First-principles data

With DFT-PBEsol, we obtain for the Al-terminated θ-CuAl2(110) / L12 Al3Sc(111) junction (ordered bottom → top, 4:3 lateral supercell, strained ≤2.1%, close-packed directions in parallel) (remark: the same calculation in r2SCAN missed its lab check; an idealized interface) a work of adhesion (W$_{adh}$) between the lower CuAl$_{2}$ slab and the upper Al$_{3}$Sc slab of 2.08 J/m^2.

Calculations on the hcp Ru(0001) / Ir2Si-terminated MnP-type IrSi(101) junction (ordered bottom → top, 12:3 lateral supercell, strained ≤2.1%, close-packed directions in parallel) with DFT (r2SCAN) (remark: this method missed its lab check; an idealized interface; it has moments that may be an artifact) yield an interfacial work of adhesion, IrSi overlayer on Ru of 3.83 J/m^2.

Calculations on the interface between bcc W(110) and C40-type TaSi$_{2}$(0001) (stack order bottom → top, 11:4 coincidence-lattice match, strained by at most 1.9%, twist angle 11° between consecutive crystals' close-packed rows) with DFT-PBEsol (remark: the same calculation in r2SCAN missed its lab check; an idealized interface) yield an interfacial work of adhesion, TaSi$_{2}$ overlayer on W of 4.86 J/m^2.

Calculations on the coincidence interface of Mo(110) with Ta-terminated WC-type TaN(0001) (matched at 15:14 surface cells, rotated by 0.4°, TaN strained by 1.4% and -0.7%) with DFT (r2SCAN) (remark: this method missed its lab check; an idealized interface) yield a W$_{ad}$ of 5.80 J/m^2.

Calculations on the fcc Cu(111) / 4 atomic planes of fcc Rh(111) / fcc Cu(111) junction (bottom to top, strain up to 3.9%, close-packed rows parallel, leads aligned) with DFT (r2SCAN) (remark: this method missed its lab check; an idealized interface; it has moments that may be an artifact) yield an interfacial adhesion energy between the Rh and the upper Cu of 3.64 J/m^2.

With DFT (r2SCAN), we obtain for the fcc Cu(111) / D022 Al3Ta(112) junction (stack order bottom → top, 15:3 coincidence-lattice match, strained by at most 2.4%, twist angle 11° between consecutive crystals' close-packed rows) (remark: this method missed its lab check; an idealized interface) an interfacial work of adhesion, Al$_{3}$Ta overlayer on Cu of 2.91 J/m^2.

With DFT (r2SCAN), we obtain for the fcc Rh(111) / 1 atomic plane of rock-salt TiN(001) / fcc Rh(111) junction (listed from the bottom up, matched at 16:11:16 surface cells, strained by up to 1.6%, each crystal's close-packed rows turned from the last one's by 4° then 4°, the two leads twinned) (remark: this method missed its lab check; an idealized interface; it has moments that may be an artifact) a W$_{adh}$ (TiN/upper Rh) of 2.24 J/m^2.

Calculations on the Ti-terminated C49 TiSi2(010) / 7 atomic planes of N-terminated rock-salt TiN(111) / Ti-terminated C49 TiSi2(010) junction (listed from the bottom up, matched at 3:5:3 surface cells, strained by up to 2.2%, close-packed rows parallel) with RPBE (remark: the same calculation in r2SCAN missed its lab check; an idealized interface; a lower structure may exist) yield a W$_{ad}$ between TiN and the overlying TiSi$_{2}$ of 2.77 J/m^2.

Calculations on the bcc Mo(110) / 3 atomic planes of Ta-terminated rock-salt TaN(111) / bcc W(110) junction (lowest layer named first, shared in-plane supercell holding 6:5:6 surface cells, peak strain 1.1%, angle between close-packed rows across the lower interface 19°, across the upper 19°) with RPBE (remark: the same calculation in r2SCAN missed its lab check; an idealized interface) yield an adhesion work at the interface of the bottom Mo with TaN of 4.53 J/m^2 and a W$_{adh}$ (TaN/upper W) of 4.84 J/m^2.

With RPBE, we obtain for the contact between the (111) face of face-centered cubic copper and the (001) face of CoSi in the B20 structure (stack order bottom → top, 14:4 coincidence-lattice match, strained by at most 0.5%, twist angle 8° between consecutive crystals' close-packed rows) (remark: the same calculation in r2SCAN missed its lab check; an idealized interface) an interfacial work of adhesion, CoSi overlayer on Cu of 2.08 J/m^2.

With DFT (r2SCAN), we obtain for the contact between the (111) face of face-centered cubic iridium and the (001) face of ZrSi$_{2}$ in the C49 structure (stack order bottom → top, 17:4 coincidence-lattice match, strained by at most 1.6%, twist angle 11° between consecutive crystals' close-packed rows) (remark: this method missed its lab check; an idealized interface) an interfacial work of adhesion, ZrSi$_{2}$ overlayer on Ir of 3.76 J/m^2.

Calculations on the fcc Cu(111) / Y-terminated C15 Al2Y(111) junction (stack order bottom → top, 19:4 coincidence-lattice match, strained by at most 0.4%, twist angle 23° between consecutive crystals' close-packed rows) with DFT-PBEsol (remark: the same calculation in r2SCAN missed its lab check; an idealized interface) yield an interfacial work of adhesion, Al$_{2}$Y overlayer on Cu of 2.69 J/m^2.